Q: What does B3LYP-D4/C-PCM with 12 explicit outer waters give for the [Ga(C6H5N3)(OH)(H2O)4]2+ cation in aqueous media (octahedral, singlet, ligand bound by 1 ring N, protonated at ring N; ligand, in any protonation state: benzotriazole)?
A: The mean bond length from Ga to the ligand's ring N is 2.086 Å, the mean bond length from Ga to hydroxide is 1.909 Å, the mean bond length from Ga to water is 2.034 Å, the number of hydrogen bonds donated to the outer waters is 8 and the number of hydrogen bonds accepted from the outer waters is 4.

Q: What does rev-vdW-DF2 give for an adlayer of atomic O on Sc/Si-terminated ScSi(010) (axes c < a < b) (1.16 nm² cell) (remark: not checked against measurements; the surface itself rearranges; at best metastable in rev-vdW-DF2; the program warned about an electronic state; may be far too high, as forms that rebuild the surface were set aside)?
A: The mean formation energy per adsorbate (16.3 per nm², against O2(g)) is -4.13 eV.